With HSE06 on r2SCAN geometries, we obtain for an O atom (bonded to 1 In, 1 Ga and 1 Zn; 3.44 Å from the defect) at interstitial H (charge -1; as H on metal; nearest metals In at 1.8 Å, Ga at 1.9 Å, Zn at 3.3 Å, In at 3.4 Å and In at 3.4 Å) in amorphous In-Ga-Zn oxide (In:Ga:Zn = 2:2:1) (remark: such values missed their lab check; a learned potential made the glass; usually not the lowest form at this charge; includes a lasting rearrangement of the glass) a ¹⁷O quadrupolar coupling constant C_Q of 5.32 MHz.

Calculations on O at the asymmetric 52.2° grain boundary (3 -4 0)/(2 -11 10) (Σ75) in fcc Rh (lowest arrangement found, 3.69 solute atoms per nm²) with LAK + Landauer transport (remark: the same calculation in r2SCAN missed its lab check on pure metals' clean boundaries; the solute changed the boundary's structure; a lower structure may exist) yield a segregation-induced change in GB specific resistance of 0.092 fΩ m², a RA of 0.494 fΩ m², an average electron reflection coefficient, incident from the (3 -4 0) grain of 53.8 %, an average electron reflection coefficient, incident from the (2 -11 10) grain of 53.5 % and an areal Landauer conductance of 1.086 ×10¹⁵ S/m².

Calculations on aqueous [Au(NH3)(OH)] (linear, singlet) with ωB97M-V/SMD//B3LYP-D4 with no outer waters yield an E_HOMO of -9.484 eV, a LUMO energy level (E_LUMO, potentially a diffuse state) of 1.083 eV, a solvation free energy (continuum model) of -91.9 kJ/mol and a molecular dipole moment of 10.53 D.

With RPBE//r2SCAN+rVV10, we obtain for the etch step *NH2 + *NH → *N + NH3(g) (NH3 forming from NH2 and a neighbouring NH; once the site has reacted with 3 HCl) on bare GaN(10-10) slab (0.99 nm² cell) (remark: not checked against measurements; the initial surface may have a lower form) a ΔE for the reaction giving separated products of 2.86 eV and a reaction energy (to the adsorbed products, before desorption) of 2.31 eV.

With rev-vdW-DF2, we obtain for Pd6P [P21/c, #14] (remark: not checked against measurements; counts from a falsely ferromagnetic state of an element) an enthalpy of formation at 298 K from solid Pd and black phosphorus (harmonic approximation) of -0.299 eV per atom.

With rev-vdW-DF2 on r2SCAN+rVV10 geometries, we obtain for Pd single atom on free-standing 1H-phase MoS2 monolayer with one Re dopant occupying one Mo site (remark: the same calculation in r2SCAN+rVV10 missed its lab check) an adsorption energy at the most stable site, relative to the isolated atom (positive = bound) of 2.36 eV, a saddle-point energy for passing through, measured from the free-atom limit of 2.27 eV, a ΔE at the most stable site, relative to an adatom on the defect-free sheet of -0.02 eV and a transition-state energy for passing through the sheet, relative to an adatom on the pristine sheet of 4.62 eV.

Calculations on the aqueous cleavage of the Si-O bond of Si(OH)2-O in the ring Si(OH)2O(SiH2O)4 (a cluster model of SiO2) by water (3 further explicit waters, in pure water, an alternative to the lowest path found, associative path) with r2SCAN-D4/SMD//B3LYP-D4 (remark: this method missed its lab check) yield a Gibbs energy of activation at 25 °C taken as the largest increase from the reactants or any preceding minimum of 69.3 kJ/mol.

Calculations on a C atom (bonded to 2 H and 2 C) of intact adsorbed Si(nPr)(OMe)3 on hydroxylated monoclinic HfO2(-111), with 2.3 terminal OH and 2.3 bridging OH per nm² (coverage 0.76 per nm²) with r2SCAN on r2SCAN+rVV10 geometries yield a Bader effective charge of carbon in the ground state of 0.06 e, a final-state Bader charge of C, including the core-hole charge of -1.08 e and a ΔN_Bader of the adsorbate (core-hole state minus ground state, overestimates charge transfer) of 0.11.